Simulation summary

We ran r²SCAN on Na2S2O5 (space group P21/c) and found that its electron mass (at 7° from the normal to the bc plane) is 1.8 m_e, its electron mass (along b) is 2.4 m_e and its electron mass (at 7° from c) is 6.5 m_e.

When trigonal RbTlCaBr₆ (space group P3̄1c) is calculated with HSE06, the calculated least direct gap is 2.83 eV, the calculated band gap with spin-orbit coupling is 2.70 eV and the calculated least direct gap with spin-orbit coupling is 2.70 eV.

When Zr(H2PO4)(PO4)·2H2O (space group P21) is calculated with r²SCAN+rVV10, the electron mass (along a) is 2.2 m_e and the electron mass (along b) is 8.8 m_e.

When triclinic MgNb₄VO₁₂ (space group P1) is calculated with HSE06, the calculated band gap is 1.62 eV.

We ran r²SCAN on tetragonal MgPd₅Se (space group P4/mmm) and found that its colour CIELAB (L*) is 82, its colour CIELAB (a*) is 3, its colour CIELAB (b*) is 5 and its colour CIELAB (C*) is 6.

We ran r²SCAN+U on orthorhombic Co₂(TeO₃)F₂ (space group Pnma) and found that its shear modulus is 43.5 GPa, its Young's modulus is 111 GPa, its Poisson ratio is 0.27, its density is 5.47 g/cm³, its hydrostatic bulk modulus is 80.1 GPa and its universal anisotropy index is 0.19.

When triclinic C₂₂H₂₆CdN₈O₆ (space group P1̄) is calculated with r²SCAN+rVV10, the elastic constant (C24) is 0.4 GPa, the elastic constant (C25) is -2.6 GPa, the elastic constant (C26) is 1.8 GPa, the elastic constant (C34) is 6.2 GPa, the elastic constant (C35) is 3.4 GPa and the elastic constant (C36) is -2.7 GPa.

We ran r²SCAN+U on monoclinic NiV₃O₈ (space group C2) and found that its elastic constant (C46) is -0.1 GPa.